formula  functional  remark  Si-F bond length in the transition state (breaking bond) [Å]  rigid-slab imaginary frequency at the first-order saddle point, given as a positive number [cm-1]  net charge on the adsorbate at the saddle point (Bader partitioning) [e]  ZPE correction to the forward barrier [eV]
SiClF3* → SiClF2* + F* on the Mo/Si-terminated (110) surface of tetragonal MoSi2  rev-vdW-DF2  DFT didn't follow the whole path  2.33  152  -0.96  -0.06
the reaction SiF3N(CH3)2* → SiF2N(CH3)2* + F* on Si-terminated Mo5Si3(110)  rev-vdW-DF2  -  1.70  84  -0.34  0.00